First-principles data

optPBE-vdW gives Rh4Al (space group I4/m) a N(E) within ~0.4 eV of E$_F$ of 0.979 states/eV per atom.

DFT (PBEsol) predicts that a neutral copper-on-cobalt antisite defect (11-fold site) in trigonal Al$_3$Cu$_4$PtCo$_2$ (space group P3m1) (supercell of 30 atoms) has a N(E) within ~0.4 eV of E$_F$ of 0.703 states/eV per atom, a spin polarisation near the Fermi level of -20.31 %, a total spin moment per cell of 2.111 μ_B and a highest spin magnetic moment among all atomic sites of 0.895 μ_B.

DFT (r2SCAN) predicts that a gallium atom occupying a zinc lattice site (site 1 of 3) in rhombohedral Zn$_3$La$_2$Mg$_3$ (space group R3m) (sublattice concentration 1/12) has a N(E) within ~0.4 eV of E$_F$ of 0.408 states/eV per atom.

optB86b-vdW predicts that ZrNi4Ga (space group F-43m) has a N(E) within ~0.4 eV of E$_F$ of 0.829 states/eV per atom.

hybrid DFT (HSE06) predicts that zeta-Sn$_3$Cu$_{10}$ (space group P6$_3$/m) has a N(E) within ~0.4 eV of E$_F$ of 0.175 states/eV per atom.

DFT (PBEsol) gives orthorhombic Cu$_4$ScLa (space group Cmmm) a N(E) within ~0.4 eV of E$_F$ of 0.685 states/eV per atom.

hybrid DFT (HSE06) gives an aluminum atom occupying a zinc lattice site (site 1 of 2) in tetragonal Zn$_2$Rh$_4$TiMg (space group P4/mmm) (sublattice concentration 1/8) a N(E) within ~0.4 eV of E$_F$ of 0.271 states/eV per atom.

r2SCAN+SOC gives Hf12TiAl3 (space group P4/mmm) a N(E) within ~0.4 eV of E$_F$ of 0.945 states/eV per atom.

DFT (PBEsol) gives HfMoN (space group P4/nmm) a N(E) within ~0.4 eV of E$_F$ of 0.417 states/eV per atom.

optPBE-vdW gives monoclinic Pd$_3$RuSi$_2$Ge$_2$ (space group Pm) a N(E) within ~0.4 eV of E$_F$ of 0.325 states/eV per atom and an alloy formation enthalpy from the Pm parent compounds RuPd$_3$Ge$_4$ and RuPd$_3$Si$_4$ of 22.35 meV/atom.

TM predicts that orthorhombic SnHgCu$_2$Se$_2$Te$_2$ (space group Fmm2) has a N(E) within ~0.4 eV of E$_F$ of 0.180 states/eV per atom.

GFN1-xTB (tight binding) predicts that Sb substituting for Ge (site 2 of 5) in Ge5Si2C9 (space group P1) (1 in 15) (remark: doubtful: it relaxed to a cell whose proportions differ from the given one's by over 8%) has a N(E) within ~0.4 eV of E$_F$ of 0.185 states/eV per atom.